Simulation summary

Within r2SCAN+SOC, electron carriers in Bi4PbTe7 [P-3m1, no. 164] (remark: The undoped crystal's own electrons and holes change the coefficient by 10 μV/K or more up to 10¹⁹ per cm³ at 300 K, up to 10¹⁹ at 600 K and up to 10²⁰ at 900 K, and the second set's often at heavier doping and lower temperature too. Those values, of which some even have their sign reversed, hang on the gap, and on giving electrons and holes the same relaxation time. r2SCAN usually makes a gap too narrow. HSE06 gives these bands a gap of 0.07 eV) is found to have a S at carrier concentration 1e+18 cm⁻³ and T = 900 K of 4 μV K⁻¹ and a S at carrier concentration 1e+19 cm⁻³ and T = 900 K of -14 μV K⁻¹.
Electron carriers in BaLiGe2 [Pnma, no. 62] was studied in r2SCAN+SOC (remark: The undoped crystal's own electrons and holes change the coefficient by 10 μV/K or more up to 10²¹ per cm³ at 300 K, up to 10²¹ at 600 K and up to 10²¹ at 900 K, and the second set's often at heavier doping and lower temperature too. Those values, of which some even have their sign reversed, hang on the overlap, and on giving electrons and holes the same relaxation time. r2SCAN can close a real gap. HSE06 gives these bands no gap), where its S at carrier concentration 1e+19 cm⁻³ and T = 900 K equals 4 μV K⁻¹ and its S at carrier concentration 1e+21 cm⁻³ and T = 900 K equals 8 μV K⁻¹.
Within r2SCAN+SOC, electrons in La3BiO3 [C2/m] (remark: The undoped crystal's own electrons and holes change the coefficient by 10 μV/K or more up to 10¹⁸ per cm³ at 600 K and up to 10²⁰ at 900 K, and the second set's often at heavier doping and lower temperature too. Those values, of which some even have their sign reversed, hang on the gap, and on giving electrons and holes the same relaxation time. r2SCAN usually makes a gap too narrow) is found to have a S at carrier concentration 1e+19 cm⁻³ and T = 900 K of 86 μV K⁻¹.
Electron carriers in Al6B5O15F3 [P63/m, no. 176] was studied in HSE06+SOC, where its S at carrier concentration 1e+21 cm⁻³ and T = 900 K equals -32 μV K⁻¹.
Electron carriers in Rh2Se3 [Pbcn, no. 60] was studied in r2SCAN+SOC (remark: The undoped crystal's own electrons and holes change the coefficient by 10 μV/K or more up to 10²⁰ per cm³ at 300 K, up to 10²¹ at 600 K and up to 10²¹ at 900 K, and the second set's often at heavier doping and lower temperature too. Those values hang on the overlap, and on giving electrons and holes the same relaxation time. r2SCAN can close a real gap), where its S at carrier concentration 1e+18 cm⁻³ and T = 900 K equals -6 μV K⁻¹ and its S at carrier concentration 1e+19 cm⁻³ and T = 900 K equals -7 μV K⁻¹.
Within HSE06+SOC, hole-type charge carriers in Cs2CdSe2O6 [R-3m, no. 166] (remark: The holes are so heavy that they may hop rather than move in bands, which the calculation assumes) is found to have a S at carrier concentration 1e+18 cm⁻³ and T = 900 K of 875 μV K⁻¹, a S at carrier concentration 1e+19 cm⁻³ and T = 900 K of 676 μV K⁻¹, a S at carrier concentration 1e+20 cm⁻³ and T = 900 K of 478 μV K⁻¹ and a S at carrier concentration 1e+21 cm⁻³ and T = 900 K of 277 μV K⁻¹.
Within r2SCAN+SOC, hole-type charge carriers in Pd3Sr2P3 [Immm, no. 71] (remark: The undoped crystal's own electrons and holes change the coefficient by 10 μV/K or more up to 10²¹ per cm³ at 300 K, up to 10²¹ at 600 K and up to 10²¹ at 900 K, and the second set's often at heavier doping and lower temperature too. Those values, of which some even have their sign reversed, hang on the overlap, and on giving electrons and holes the same relaxation time. r2SCAN can close a real gap) is found to have a S at carrier concentration 1e+21 cm⁻³ and T = 900 K of -3 μV K⁻¹.
Holes in 4H-SiC [P63mc] was studied in r2SCAN+SOC, where its S at carrier concentration 1e+18 cm⁻³ and T = 900 K equals 745 μV K⁻¹.
Hole-type charge carriers in In4Te3 [Pnnm, no. 58] was studied in HSE06+SOC, where its S at carrier concentration 1e+18 cm⁻³ and T = 900 K equals 5 μV K⁻¹.
Holes in Hf2ZrSe6 [C2/m] was studied in r2SCAN+SOC (remark: The undoped crystal's own electrons and holes change the coefficient by 10 μV/K or more up to 10¹⁸ per cm³ at 600 K and up to 10¹⁹ at 900 K, and the second set's often at heavier doping and lower temperature too. Those values hang on the gap, and on giving electrons and holes the same relaxation time. r2SCAN usually makes a gap too narrow. HSE06 gives these bands a gap of 0.77 eV), where its S at carrier concentration 1e+18 cm⁻³ and T = 900 K equals 1 μV K⁻¹.
Within HSE06+SOC, hole-type charge carriers in RuFeTe4 [P2/m, no. 10] is found to have a S at carrier concentration 1e+18 cm⁻³ and T = 900 K of 485 μV K⁻¹, a S at carrier concentration 1e+19 cm⁻³ and T = 900 K of 371 μV K⁻¹, a S at carrier concentration 1e+20 cm⁻³ and T = 900 K of 188 μV K⁻¹ and a S at carrier concentration 1e+21 cm⁻³ and T = 900 K of 66 μV K⁻¹.
Holes in Rb2ThF6 [P-62m] was studied in HSE06+SOC (remark: The holes are so heavy that they may hop rather than move in bands, which the calculation assumes), where its S at carrier concentration 1e+18 cm⁻³ and T = 900 K equals 884 μV K⁻¹, its S at carrier concentration 1e+19 cm⁻³ and T = 900 K equals 686 μV K⁻¹, its S at carrier concentration 1e+20 cm⁻³ and T = 900 K equals 487 μV K⁻¹ and its S at carrier concentration 1e+21 cm⁻³ and T = 900 K equals 291 μV K⁻¹.
Electron carriers in ScAuSrTe3 [P21/m, no. 11] was studied in r2SCAN+SOC (remark: The undoped crystal's own electrons and holes change the coefficient by 10 μV/K or more up to 10¹⁸ per cm³ at 300 K, up to 10¹⁹ at 600 K and up to 10¹⁹ at 900 K, and the second set's often at heavier doping and lower temperature too. Those values, of which some even have their sign reversed, hang on the gap, and on giving electrons and holes the same relaxation time. r2SCAN usually makes a gap too narrow. HSE06 gives these bands a gap of 0.57 eV), where its S at carrier concentration 1e+18 cm⁻³ and T = 900 K equals 5 μV K⁻¹.
Electron carriers in Ba5Nb2O11 [C2/c, no. 15] was studied in r2SCAN+SOC, where its S at carrier concentration 1e+18 cm⁻³ and T = 900 K equals -727 μV K⁻¹, its S at carrier concentration 1e+19 cm⁻³ and T = 900 K equals -528 μV K⁻¹, its S at carrier concentration 1e+20 cm⁻³ and T = 900 K equals -331 μV K⁻¹ and its S at carrier concentration 1e+21 cm⁻³ and T = 900 K equals -143 μV K⁻¹.
Within HSE06+SOC, hole-type charge carriers in BiAsTeSe2 [R3m, no. 160] is found to have a S at carrier concentration 1e+18 cm⁻³ and T = 900 K of -34 μV K⁻¹.
Hole-type charge carriers in Zr2N2Se [P63/mmc, no. 194] was studied in HSE06+SOC, where its S at carrier concentration 1e+18 cm⁻³ and T = 900 K equals 617 μV K⁻¹, its S at carrier concentration 1e+19 cm⁻³ and T = 900 K equals 429 μV K⁻¹, its S at carrier concentration 1e+20 cm⁻³ and T = 900 K equals 241 μV K⁻¹ and its S at carrier concentration 1e+21 cm⁻³ and T = 900 K equals 100 μV K⁻¹.